Calculated properties

[r2SCAN] Ni2La5Si3 in Pm: formation energy = -0.66 eV per atom
[r2SCAN] Y4CsGe5 in Cmcm: density = 5.00 g/cm³, cohesive energy = 4.46 eV/atom, states at Fermi level = 0.495 per eV per atom